* NaV3O7 (space group C2): hybrid DFT (HSE06) theoretical band-gap energy 2.2 eV
* Ca2UH8 (space group Immm): DFT (r2SCAN) total magnetic moment per atom 0.0 Bohr magnetons per atom
* Cs2MnFe(CN)6 (space group Fm-3m): DFT (r2SCAN) C 2p orbital occupancy per atom 2.5, VBM-referenced center of mass of the occupied C 2p partial DOS -4.78 eV, N 2p orbital occupancy per atom 3.8, VBM-referenced center of mass of the occupied N 2p partial DOS -4.58 eV
* NiCu (space group I41/amd): DFT (r2SCAN) absorption cross section per particle volume (C_abs/V) for a small sphere immersed in water, 400 to 700 nm 18 μm²/μm³, absorption cross section per particle volume (C_abs/V) for a small sphere immersed in water, 700 to 1350 nm 3.7 μm²/μm³
* Sr3Ca2Sb3 (space group P63/mcm): r2SCAN+rVV10 average volume per atom 34 Å³ per atom
* SmOs2Si2 (space group I4/mmm): DFT (r2SCAN) color coordinate L* 68, color coordinate a* 2, b* 1, CIELAB chroma 2
* Sc3CoGe3 (space group C2/m): DFT (r2SCAN) cobalt electric field gradient (Vzz) 4.40 ×10²¹ V/m², ηQ(Co) 0.96, absolute value of eQV_zz/h at the cobalt nucleus 44.6 MHz, highest pure quadrupole resonance frequency of cobalt 8.61 MHz
* YAgZn17 (space group R3m): DFT (r2SCAN) hyperbolic window width 0.00 eV, average interband ε₂ between 800 and 2500 nm 77
* Mn3SiS2F6 (space group C2): r2SCAN+U mean net atomic charge of Mn from Bader analysis 1.43 e, mean net atomic charge of Si from Bader analysis 3.42 e, mean net atomic charge of S from Bader analysis -1.22 e, mean net atomic charge of F from Bader analysis -0.88 e
* MnFeTe4 (space group C2/m): r2SCAN+rVV10 magnitude of the Mn spin magnetic moment with spin-orbit coupling 3.65 Bohr magnetons, net spin magnetic moment including spin–orbit interaction 3.36 μB per formula unit
* V2MoF8 (space group C2/m): hybrid DFT (HSE06) theoretical band-gap energy 0.3 eV
* SrAc2H8 (space group Immm): DFT (r2SCAN) effective mass of electrons along the crystallographic a axis 0.74 mₑ, electron effective mass along the c axis 0.81 mₑ, effective mass of electrons along the crystallographic b axis 1.2 mₑ